{"compound": "rhombohedral Al4CaGe2Pt", "space_group": "R-3m", "method": "PET-OMat-S (machine-learned potential)", "volume per atom [Å³/atom]": 20.3}